| Compound | Symmetry | System | Functional | Remark | Result |
|---|---|---|---|---|---|
| Zr3In intermetallic | P63/mmc, no. 194 | Cd-for-In substitution (site 2 of 2), 1 in 8 | PBEsol | - | substitution energy 0.70 eV |
| thallium copper zirconium sulfide (Tl2Cu2ZrS4) | P-1, no. 2 | - | PBEsol | - | calculated gap between filled and empty levels 0.151 eV; calculated widest gap near the Fermi level 0.205 eV |
| Ge1 Hf2 O8 Si1 | C2, no. 5 | neutral Hf vacancy (site 2 of 2), 24-atom cell, from the pure elements | MS2 | doubtful: it includes the strain energy of another functional's geometry | formation energy 18.43 eV |
| tantalum germanide (Ta3Ge2) | P4/mbm, no. 127 | - | optPBE-vdW | doubtful: it includes the strain energy of another functional's geometry | formation energy -0.21 eV/atom |
| RuPdZnGa intermetallic | F-43m, no. 216 | (110) slab, 8.5 Å film | MS0 | - | density of states within about 0.2 eV of the Fermi level 0.515 states/eV per atom |
| L21 NbRu2Al | - | Ge-for-Al substitution, 1 in 8 | HSE06 | - | substitution energy 1.35 eV |
| Mo1 Se2 Te6 W3 | P3m1, no. 156 | neutral He interstitial, 36-atom cell | RS-DDH | - | calculated widest gap near the Fermi level 0.733 eV; calculated gap between filled and empty levels 0.733 eV |
| lithium tin bromide (LiSnBr3) | - | neutral Li vacancy in a sheet, 20-atom cell, from the pure elements | PBEsol | doubtful | formation energy 3.16 eV |
| BaAg2SiSe2Te2 | Fmm2 | (110) surface, 14.5 Å film | HISS | doubtful: it includes the strain energy of another functional's geometry | surface energy 0.22 J/m2 |
| scandium sulfide (Sc3S2) | R-3c, no. 167 | (0001) slab, 8.8 Å film | r2SCAN | - | work function 4.10 eV |
| distrontium stannate | Cmce, no. 64 | Cd-for-Sn substitution, 1 in 4 | HSE06 | doubtful | substitution energy 6.25 eV |
| MoW2Pt12 | I4/m | - | PET-MAD-S 1.6 (machine-learned potential) | - | bulk modulus 254 GPa |
| Pd2Si | Fm-3m | Bi substituting for Si, 1 in 8 | r2SCAN | - | substitution energy 2.36 eV |
| Ge2 Si5 Sn1 | Pm, no. 6 | P-for-Ge substitution (next to 3 Si and 1 Sn), 1 in 8 | PBEsol | - | substitution energy 0.19 eV |
| calcium manganese chloride (CaMnCl6) | C2, no. 5 | sheet, 1 layer | LDA | - | ionization energy 7.95 eV |
| As1 Bi1 S3 | Pnma, no. 62 | (010) slab, 7.5 Å film | HSE06 | doubtful: it includes the strain energy of another functional's geometry | surface energy 0.18 J/m2 |
| Ge1 Si13 | R3, no. 146 | neutral native Si interstitial, 28-atom cell | r2SCAN | doubtful: the result may have an error that comes from the set-up or the analysis | largest shift of a host atom 2.131 Å |
| Ge5 Si11 | Cm, no. 8 | P-for-Si substitution (site 11 of 11), 1 in 22 | HSE06 | - | calculated widest gap near the Fermi level 0.825 eV; calculated gap between filled and empty levels 0.000 eV |
| lanthanum zinc nitride (La2ZnN2) | I4/mmm, no. 139 | P-for-N substitution, 1 in 10 | r2SCAN | - | density of states within about 0.4 eV of the Fermi level 0.323 states/eV per atom |
| palladium gallium tin germanide (Pd8Ga6SnGe) | R3, no. 146 | - | SG4 | doubtful: it includes the strain energy of another functional's geometry | formation energy -0.67 eV/atom |
| Ta2CrRu intermetallic | Fm-3m, no. 225 | neutral Ru vacancy, 32-atom cell | MS-PBEl | - | density of states within about 0.4 eV of the Fermi level 0.453 states/eV per atom |
| magnesium titanium oxide (MgTi2O4) | Cmcm, no. 63 | - | HSE06 | - | density of states within about 0.4 eV of the Fermi level 0.240 states/eV per atom |
| A15 Nb3Ge | Pm-3n | Na substituting for Nb, 1 in 24 | r²SCAN+SOC | - | density of states within about 0.4 eV of the Fermi level 0.870 states/eV per atom |
| Zn3GaO4 | I-42m | neutral Ga-on-Zn antisite (site 2 of 2), 32-atom cell, from the pure elements | r2SCAN | - | formation energy 1.39 eV |
| ZrCuGa intermetallic | Pnma, no. 62 | (100) slab, 6.5 Å film | HISS | doubtful: it includes the strain energy of another functional's geometry | surface energy 2.23 J/m2 |
| lanthanum oxide (La3O8) | P-31m, no. 162 | - | PBEsol | - | density of states within about 0.4 eV of the Fermi level 1.629 states/eV per atom; highest zone-centre vibration of the computed cell 412.2 cm⁻¹ |
| WPd2Ag intermetallic | P4/mmm, no. 123 | - | r2SCAN | - | density of states within about 0.2 eV of the Fermi level 0.458 states/eV per atom; mean Fermi velocity 5.839 10⁵ m/s |
| Se2 Te1 Zn3 | F222, no. 22 | - | HSE06 | - | calculated band gap 2.12 eV |
| Bi3 Se3 Te1 | P21/m, no. 11 | (010) slab, 10.1 Å film | PBEsol | - | calculated band gap 0.00 eV |
| Mg2Y3Sc intermetallic | - | (101) film, about 14 Å thick ({301} on the underlying tetragonal axes), with Ca for the outermost Mg | r2SCAN | - | work function 3.10 eV |
| FeIr3 intermetallic | P4/mmm, no. 123 | Sb-for-Ir substitution (site 2 of 2), 1 in 24 | HSE06 | - | density of states within about 0.4 eV of the Fermi level 0.629 states/eV per atom; spin polarisation near the Fermi level -2.89 %; largest spin moment on one atom 3.629 μB |
| hafnium cobalt phosphide (HfCo2P2) | P-3m1, no. 164 | (10-11) slab, 13.9 Å film | vdW-DF-cx | doubtful: it includes the strain energy of another functional's geometry | surface energy 1.89 J/m2 |